Computed values

Calculations on a dilute Cr impurity in ZrSi2 (No. 63) with PBEsol yield a heat of solution of Cr of 0.66 eV, a heat of solution of Cr at saturation of 2.11 eV and a change of volume by one atom of Cr of -8.8 Å³.

With r2SCAN, we obtain for a dilute Cr impurity in Ti8C2N3 (No. 12) a heat of solution of Cr of 1.19 eV, a heat of solution of Cr at saturation of 1.19 eV and a change of volume by one atom of Cr of -1.4 Å³.

Calculations on a dilute Cr solute in Zr2TiC3 (P-3m1) with r2SCAN yield a heat of solution of Cr of 0.72 eV, a heat of solution of Cr at saturation of 0.72 eV and a change of volume by one atom of Cr of -2.1 Å³.

Calculations on a dilute Cr impurity in ordered Ta0.25Nb0.75C (No. 65) with r2SCAN yield a heat of solution of Cr of 0.32 eV, a heat of solution of Cr at saturation of 0.32 eV and a change of volume by one atom of Cr of -3.0 Å³.

Calculations on a dilute Cr impurity in Ni7PdSi8 (No. 2) with r2SCAN yield a heat of solution of Cr of 0.11 eV, a heat of solution of Cr at saturation of 0.70 eV and a change of volume by one atom of Cr of -2.5 Å³.

With r2SCAN, we obtain for a dilute Cr impurity in MnFe6Co5 (No. 65) a heat of solution of Cr of 0.16 eV, a heat of solution of Cr at saturation of 0.16 eV and a change of volume by one atom of Cr of 0.3 Å³.

With r2SCAN, we obtain for a dilute Cr impurity in TaNb2W2 (No. 63) a heat of solution of Cr of 0.33 eV, a heat of solution of Cr at saturation of 0.33 eV and a change of volume by one atom of Cr of -1.4 Å³.

Calculations on a dilute Cr impurity in Ir2Si (No. 62) with r2SCAN yield a heat of solution of Cr of -0.37 eV, a heat of solution of Cr at saturation of 0.75 eV and a change of volume by one atom of Cr of 0.7 Å³.

With PBEsol, we obtain for a dilute Cr impurity in W2N (No. 194) a heat of solution of Cr of -0.06 eV and a change of volume by one atom of Cr of -3.7 Å³.

Calculations on a dilute Cr impurity in GaZr4N3 (No. 194) with PBEsol yield a heat of solution of Cr of 1.73 eV, a heat of solution of Cr at saturation of 1.73 eV and a change of volume by one atom of Cr of -6.9 Å³.

With r2SCAN, we obtain for a dilute Cr impurity in B2 YRh a heat of solution of Cr of 0.80 eV, a heat of solution of Cr at saturation of 0.80 eV, a change of volume by one atom of Cr of 5.6 Å³ and a binding energy of Cr with a vacancy of -0.28 eV.

Calculations on a dilute Cr solute in Ga2Ti5N3 (R-3m) with r2SCAN yield a heat of solution of Cr of 0.36 eV, a heat of solution of Cr at saturation of 0.49 eV and a change of volume by one atom of Cr of -2.6 Å³.

Calculations on a dilute Cr solute in ZrTi4N (C2/c) with r2SCAN yield a heat of solution of Cr of 0.49 eV, a heat of solution of Cr at saturation of 0.49 eV and a change of volume by one atom of Cr of -6.3 Å³.

Calculations on a dilute Cr impurity in Co13Ga3 (No. 38) with r2SCAN yield a heat of solution of Cr of 0.38 eV, a heat of solution of Cr at saturation of 0.38 eV and a change of volume by one atom of Cr of 0.3 Å³.